Simulation summary

compound & case & functional & remark & result \\
\hline
TiN(111), with a full layer of O in the places of the next N, after adsorbing 12.9 Cl per nm² & reaction HCl(g) → Cl(surface) + 1/2 H2(g), 0.93 nm² cell & RPBE//r²SCAN+rVV10 & not checked against measurements; a rebuilt layer, which a real surface needn't reach & ΔE_r averaged over coverage from 0 to this value -0.18 eV \\
clean Al(110) surface after uptake of 2.2 I atoms/nm² & reaction I(g) → I(surface), 0.90 nm² cell & RPBE//r²SCAN+rVV10 & r2SCAN+rVV10 missed its lab check & ΔE_r averaged over coverage from 0 to this value -2.30 eV \\
initially bare monoclinic ZrO2 (-111) surface after exchanging 6.8 O nm⁻² for 2 Cl apiece & reaction O(surface) + Cl2(g) → 2 Cl(surface) + 1/2 O2(g), 1.33 nm² cell & r²SCAN+rVV10 & not checked against measurements; a rebuilt layer, which a real surface needn't reach & ΔE_r averaged over coverage from 0 to this value -0.31 eV \\
initially bare amorphous HfO2 slab with 7.5 O/nm² removed and 2 F added in place of each & reaction O(surface) + F2(g) → 2 F(surface) + 1/2 O2(g), 1.20 nm² cell & RPBE//r²SCAN+rVV10 & not checked against measurements; a rebuilt layer, which a real surface needn't reach; one patch of a glass that a learned potential made; the slab may be too thin & ΔE_r averaged over coverage from 0 to this value -4.46 eV \\
clean Mo(110) surface after uptake of 1.2 F atoms/nm² & reaction 1/2 F2(g) → F(surface), 0.84 nm² cell & RPBE//r²SCAN+rVV10 & r2SCAN+rVV10 missed its lab check & ΔE_r averaged over coverage from 0 to this value -3.63 eV \\
clean Cu(100) surface after uptake of 15.8 N atoms/nm² & reaction 1/2 N2(g) → N(surface), 1.01 nm² cell & r²SCAN+rVV10 & this method missed its lab check; a rebuilt layer, which a real surface needn't reach & ΔE_r averaged over coverage from 0 to this value 0.71 eV; mean ΔE_rxn from 11.8 nm⁻² up to this coverage 1.13 eV \\
α-quartz SiO2(0001) with 9.7 geminal silanols per nm², after adsorbing 2.8 HF per nm² & reaction HF(g) → HF(surface, split or whole), 1.44 nm² cell & rev-vdW-DF2//r²SCAN+rVV10 & not checked against measurements & ΔE_r averaged over coverage from 0 to this value -0.69 eV; mean ΔE_rxn from 1.4 nm⁻² up to this coverage -0.74 eV \\
I-adsorbed NiSi(010) (7.1 atoms/nm² on the bare surface, Pnma setting with b shortest) & reaction 1/2 I2(g) → I(surface), 1.13 nm² cell & RPBE//r²SCAN+rVV10 & not checked against measurements; a rebuilt layer, which a real surface needn't reach; the starting surface has a lower form & ΔE_r averaged over coverage from 0 to this value -0.88 eV; mean ΔE_rxn from 3.5 nm⁻² up to this coverage -0.77 eV \\
clean Ir(111) surface after uptake of 11.8 H atoms/nm² & reaction H(g) → H(surface), 0.76 nm² cell & r²SCAN+rVV10 & this method missed its lab check & ΔE_r averaged over coverage from 0 to this value -2.85 eV \\
initially bare Si0.5Ge0.5(100), with buckled dimers (p(2×2)), after adsorbing 13.1 F per nm² & reaction 1/2 F2(g) → F(surface), 1.23 nm² cell & RPA@PBEsol//r²SCAN+rVV10 & r2SCAN+rVV10 missed its lab check on metals; a rebuilt layer, which a real surface needn't reach; one random arrangement of the alloy & ΔE_r averaged over coverage from 0 to this value -4.20 eV \\
rearranged model of amorphous InGaZnO4 with OH termination in which fluorine replaces 3.4 OH groups per square nanometer & reaction OH(surface) + 1/2 F2(g) → F(surface) + 1/2 O2(g) + 1/2 H2(g), 1.16 nm² cell & HSE06//r²SCAN+rVV10 & not checked against measurements; one patch of a glass that a learned potential made & ΔE_r averaged over coverage from 0 to this value -0.57 eV \\
initially bare anatase TiO2(101), after replacing 7.8 O per nm² by S & reaction O(surface) + H2S(g) → S(surface) + H2O(g), 1.16 nm² cell & rev-vdW-DF2//r²SCAN+rVV10 & not checked against measurements & ΔE_r averaged over coverage from 0 to this value 0.48 eV; mean ΔE_rxn from 5.2 nm⁻² up to this coverage 0.99 eV \\
initially bare GaAs(110), after adsorbing 4.4 HF per nm² & reaction HF(g) → HF(surface, split or whole), 1.35 nm² cell & rev-vdW-DF2//r²SCAN+rVV10 & r2SCAN+rVV10 missed its lab check on metals & ΔE_r averaged over coverage from 0 to this value -0.88 eV; mean ΔE_rxn from 2.2 nm⁻² up to this coverage -0.92 eV \\
AlN(10-10), with one NH2 on each top Al and one H on each top N, after replacing 6.5 NH2 per nm² by F & reaction NH2(surface) + HF(g) → F(surface) + NH3(g), 0.93 nm² cell & HSE06//r²SCAN+rVV10 & not checked against measurements & ΔE_r averaged over coverage from 0 to this value -1.26 eV; mean ΔE_rxn from 4.3 nm⁻² up to this coverage -1.01 eV \\
initially clean InP(110) after adsorption of 12.2 F atoms per nm² & reaction HF(g) → F(surface) + 1/2 H2(g), 1.47 nm² cell & RPBE//r²SCAN+rVV10 & r2SCAN+rVV10 missed its lab check on metals; a rebuilt layer, which a real surface needn't reach & ΔE_r averaged over coverage from 0 to this value -0.31 eV \\
hydroxylated wurtzite-structure ZnO(0001) with 5.6 bridging OH per nm², following replacement of 3.7 OH per nm² with Cl & reaction OH(surface) + 1/2 Cl2(g) → Cl(surface) + 1/2 O2(g) + 1/2 H2(g), 1.08 nm² cell & RPBE//r²SCAN+rVV10 & not checked against measurements; the polar slab has an unscreened field & ΔE_r averaged over coverage from 0 to this value 0.46 eV \\